DFT results

amorphous 68.5Nb₂O₅–11.7Ta₂O₅–19.8WO₃ (mol%) by r2SCAN+rVV10 (remark: a learned potential made the glass) -> average number of nearest neighbors per cation 5.451, mean bond distance 1.942 Å, ΔE_form -2.775 eV per atom
amorphous 92Nb₂O₅–8La₂O₃ (mol%) by r2SCAN+rVV10 (remark: a learned potential made the glass) -> average number of nearest neighbors per cation 5.761, mean bond distance 2.007 Å, ΔE_form -2.915 eV per atom
amorphous Nb63Ta37 oxide by r2SCAN+rVV10 (remark: a learned potential made the glass) -> average number of nearest neighbors per cation 5.488, mean bond distance 1.954 Å, ΔE_form -2.899 eV per atom
amorphous 73.9Nb₂O₅–19.8TiO₂–6.3La₂O₃ (mol%) by r2SCAN+rVV10 (remark: a learned potential made the glass) -> average number of nearest neighbors per cation 5.651, mean bond distance 2.002 Å, ΔE_form -2.948 eV per atom